First-principles data

Q: What does r²SCAN give for AlWO4 (C2/m, monoclinic)?
A: The formation energy is -2.58 eV/atom.

Q: What does r²SCAN give for Nd2Ti2O5Se2 (I4/mmm)?
A: The formation energy is -3.07 eV/atom.

Task: estimate the r²SCAN+rVV10 result for BaCuH (R-3m, rhombohedral).
Answer: formation energy -0.23 eV/atom

Q: What does r²SCAN give for LiMo6S8 (R-3, rhombohedral)?
A: The formation energy is -0.88 eV/atom.

Q: What does rev-vdW-DF2 give for Ca2InSbTe4 (Cmmm)?
A: The formation energy is -0.93 eV/atom.

Task: estimate the r²SCAN result for Mg2WRe2O12 (C2/c, monoclinic).
Answer: formation energy -2.23 eV/atom

Task: estimate the HSE result for SrCdHfSnO6 (R3, rhombohedral).
Answer: formation energy -2.42 eV/atom

Task: estimate the r²SCAN result for Na4Mg5Se5Cl4 (Pmn2_1, orthorhombic).
Answer: formation energy -1.70 eV/atom

Q: What does r²SCAN+rVV10 give for Ca2YAgSe4 (Cmmm, orthorhombic)?
A: The formation energy is -1.86 eV/atom.

Task: estimate the r²SCAN+rVV10 result for Na2ZnI4 (I-42m, tetragonal).
Answer: formation energy -1.05 eV/atom

Q: What does r²SCAN+rVV10 give for Ba4RhBi (R-3m, rhombohedral)?
A: The formation energy is -0.55 eV/atom.

Q: What does r²SCAN give for Y2Mo3Sn4 (Immm, orthorhombic)?
A: The formation energy is -0.28 eV/atom.

Q: What does r²SCAN+rVV10 give for HgBi2P2 (C2/m, monoclinic)?
A: The formation energy is 0.13 eV/atom.

Q: What does r²SCAN give for BaLaPt2 (P2_1/m, monoclinic)?
A: The formation energy is -1.08 eV/atom.

Q: What does r²SCAN give for KNaBi2S4 (C2/m)?
A: The formation energy is -0.90 eV/atom.

Q: What does r²SCAN+rVV10 give for Sr2CdAs2 (Cmc21)?
A: The formation energy is -1.15 eV/atom.